SrPd2ZnGa [No. 119], neutral V_Zn defect, 25-atom cell, from the pure elements | DFT (r2SCAN) (remark: doubtful: the cell's symmetry or starting geometry may have kept it from a lower structure) | E_f 1.19 eV
hafnium germanate [No. 125], Y_Hf defect, 1 in 8 | hybrid DFT (HSE06) | ΔE_sub 2.95 eV
YRh6Si4 [No. 187], neutral V_Rh defect (4-fold site), 33-atom cell, from the pure elements | r²SCAN+SOC (remark: doubtful: it includes the strain energy of another functional's geometry) | E_f 2.06 eV
LaRhSi2 [No. 63], (0 0 1) surface, 8.4 Å film | SOGGA | theoretical band gap 0.00 eV [experiment: bulk LaRhSi2 (oC16 (CeNiSi2 type), Cmcm): band gap 0 eV (a metal, no gap)]